DFT results

HSE06 hybrid DFT gives O-site C (C(O)) in delafossite CoO2Pd (R-3m, no. 166) (1-in-14 replacement) a substitution energy E_sub of 5.6 eV.

r2SCAN+D3(BJ)+SOC gives Si-site P (P(Si)) in Ge5Si (P31m, no. 157) (1-in-6 replacement) (remark: doubtful: it includes the strain energy of another functional's geometry) a substitution energy E_sub of 0.4 eV.

PET-OMat-S (machine-learned potential) predicts that Se-site As (As(Se)) in SeTe3W2 (P-3m1, no. 164) (1-in-8 replacement) (remark: doubtful: it includes the strain energy of another functional's geometry) has a substitution energy E_sub of 1.1 eV.

r2SCAN meta-GGA predicts that Ge-site vanadium in GeSe3Tl2 (P-1, no. 2) (1-in-6 replacement) has a substitution energy E_sub of -1.3 eV.

r2SCAN meta-GGA predicts that Zn substituting for Al in A15 Mo3Al (Pm-3n) (1 in 8) has a substitution energy E_sub of 1.0 eV.

DFT (PBEsol) predicts that S-site Sb (Sb(S)) (site 2 of 2) in InS6Sc3 (R3, no. 146) (1-in-24 replacement) has a substitution energy E_sub of 3.1 eV.

HSE06 hybrid DFT gives Mn-site Pb (Pb(Mn)) in Mn2Na3O6Sb (C2/m, no. 12) (1-in-6 replacement) a substitution energy E_sub of 3.5 eV.

vdW-DF2 predicts that Ta substituting for W in W4MoO12 (I4/mmm) (1 in 8) (remark: doubtful: it includes the strain energy of another functional's geometry) has a substitution energy E_sub of -2.7 eV.

BEEF-vdW predicts that In-site Mn (Mn(In)) in alpha′-Ag3In (Pm-3m, no. 221) (1-in-8 replacement) (remark: doubtful: the cell isn't fully relaxed) has a substitution energy E_sub of 0.6 eV.

HSE06 hybrid DFT predicts that Nb-site Sb (Sb(Nb)) (3-fold site) in Ba5LiNb4O15 (R-3m, no. 166) (1-in-4 replacement) (remark: doubtful: it includes the strain energy of another functional's geometry) has a substitution energy E_sub of 5.4 eV.

r2SCAN+D3(BJ) predicts that P-site Ge (Ge(P)) in CsP2S7V (C2, no. 5) (1-in-6 replacement) (remark: doubtful: it includes the strain energy of another functional's geometry) has a substitution energy E_sub of 0.3 eV.

MS-B86bl predicts that As-site Se (Se(As)) (site 2 of 3) in As7In8Sb (R3, no. 146) (1-in-14 replacement) (remark: doubtful: it includes the strain energy of another functional's geometry) has a substitution energy E_sub of -0.1 eV.

DFT (PBEsol) predicts that Ta substituting for Nb (next to 1 As and 5 P) in Nb2AsP (Pc) (1 in 16) has a substitution energy E_sub of 0.2 eV.

DFT-LDA predicts that Ga-site Pb (Pb(Ga)) in FeGaHf4 (P4/mcc, no. 124) (1-in-4 replacement) (remark: doubtful: it includes the strain energy of another functional's geometry) has a substitution energy E_sub of 1.2 eV.

r2SCAN meta-GGA predicts that Ta substituting for Hf in Mg2Hf2Pt3 (R-3m) (1 in 8) has a substitution energy E_sub of 1.6 eV.

MACE-MPA-0 (machine-learned potential) predicts that Mg-site Cu (Cu(Mg)) in Mg2PdZn5 (I4/mmm, no. 139) (1-in-8 replacement) has a substitution energy E_sub of 0.3 eV.

PET-MAD-S 1.6 (machine-learned potential) predicts that In-site Sn (Sn(In)) (site 1 of 2) in CuIn3Pd12 (P4/mmm, no. 123) (1-in-6 replacement) has a substitution energy E_sub of -0.1 eV.

DFT (PBEsol) predicts that Mo-site Ta (Ta(Mo)) (next to 3 Mo, 1 Ti and 12 V) in Mo3TiV8 (P3m1, no. 156) (1-in-9 replacement) has a substitution energy E_sub of -0.5 eV.

r2SCAN meta-GGA gives Sn-site In (In(Sn)) in Cd3Se4Sn (I-42m, no. 121) (1-in-4 replacement) a substitution energy E_sub of -0.5 eV.

SG4 gives Ge substituting for In (site 3 of 7) in In7NP6 (Cm) (1 in 21) (remark: doubtful: it includes the strain energy of another functional's geometry) a substitution energy E_sub of 0.6 eV.

r2SCAN meta-GGA gives Cu-site Pt (Pt(Cu)) in CuGeZr (P4/nmm, no. 129) (1-in-8 replacement) a substitution energy E_sub of -0.9 eV.

r2SCAN+D3(BJ) gives Al-site Zn (Zn(Al)) in double perovskite strontium aluminum niobate (1-in-4 replacement) (remark: doubtful: it includes the strain energy of another functional's geometry) a substitution energy E_sub of 6.6 eV.

DFT (PBEsol) predicts that In-site Ge (Ge(In)) (14-fold site) in Cu2In2Pd2TiZr (P-4m2, no. 115) (1-in-8 replacement) has a substitution energy E_sub of 0.0 eV.

HSE06 hybrid DFT predicts that Sn-site Bi (Bi(Sn)) (11-fold site) in Rh3Sc2Sn2 (R3m, no. 160) (1-in-8 replacement) has a substitution energy E_sub of 0.2 eV.

rVV10 predicts that Mo-site Bi (Bi(Mo)) in MoTe6W2 (P-6m2, no. 187) (1-in-4 replacement) (remark: doubtful) has a substitution energy E_sub of 3.3 eV.

r2SCAN meta-GGA gives Bi-site Ti (Ti(Bi)) in BaBiCuTe3 (P-1, no. 2) (1-in-6 replacement) a substitution energy E_sub of -1.4 eV.

PET-OMat-S (machine-learned potential) predicts that Pd substituting for Pt (site 1 of 3) in Yb3Pt4 (R-3) (1 in 16) has a substitution energy E_sub of 0.5 eV.

HSE06 hybrid DFT predicts that Ca-site Ag (Ag(Ca)) in CaCuO2 (P4/mmm, no. 123) (1-in-8 replacement) has a substitution energy E_sub of 6.6 eV.

DFT (PBEsol) predicts that Y-site Bi (Bi(Y)) in yttrium hexaboride (Pm-3m, no. 221) (1-in-8 replacement) has a substitution energy E_sub of 6.0 eV.

DFT (PBEsol) gives Bi substituting for Nb in Sc3NbO (R-3m) (1 in 7) a substitution energy E_sub of -2.8 eV.

DFT-LDA predicts that B-site In (In(B)) in w-boron nitride (1-in-36 replacement) (remark: doubtful: it includes the strain energy of another functional's geometry) has a substitution energy E_sub of 9.8 eV.

MS-PBEl predicts that vanadium-site Mn (Mn(V)) in C15 TaV2 (1-in-16 replacement) (remark: doubtful: it includes the strain energy of another functional's geometry) has a substitution energy E_sub of -0.9 eV.